First-principles data

We ran vdW-DF-C09 on LaIBr [P2_1/m] and found that its density of states within about 0.2 eV of the Fermi energy is 0.651 states/eV per atom.
We ran CHGNet 0.3.0 (machine-learned potential) on GdPd2Si2 [I4/mmm] (-4.5% uniaxial strain parallel to [001]) and found that its V/N is 17.4 Å³ per atom.
We ran r2SCAN+rVV10 on Ba3SrNb2O9 [P-3m1] (+2.4% uniaxial strain parallel to [11-20]) and found that its harmonic average of the effective mass of holes over crystal directions is 1.797 m₀, its strain energy per atom is 3.932 meV atom⁻¹ and its uniaxial stress σ (positive in tension) is 3.477 GPa.
We ran BEEF-vdW on PtFe6Ni7 [P4/mmm] (at 3 GPa) and found that its net magnetization is 1.46 μ_B/atom.